Q: What does DD-PBE0 give for N-substituted O site at the (110) twin boundary of monoclinic-phase HfO2 (charge -1, one solute atom per 1.15 nm²) (remark: not checked against measurements; no finite-size charge correction)?
A: The impurity segregation energy at the most favourable site with respect to a substitutional lattice site in bulk HfO2 (negative = exothermic) is -0.04 eV.